Computed values

Compound  Space group  Theory  Remark  Result
alpha-hafnium oxyphosphate  -  DFT-HSE06  -  calculated least direct gap 6.98 eV
Dy2O2IBr  P4mm  DFT-HSE06  4f levels left out  calculated least direct gap 4.68 eV
Sc2SeS2  P-3m1, #164  HSE06+D3  -  calculated least direct gap 2.12 eV; calculated band gap with spin-orbit coupling 1.83 eV; density 3.87 g/cm³; energy above competing phases 155 meV/atom
Cu2AlBS4  I-4, #82  DFT-HSE06  -  calculated least direct gap 2.98 eV